Computed values

Q: What does r²SCAN give for Sr12Al14O33 [I-4]?
A: The Bader volume averaged over Sr sites is 18.1 Å3, the Bader volume averaged over Al sites is 3.6 Å3 and the Bader volume averaged over O sites is 18.9 Å3.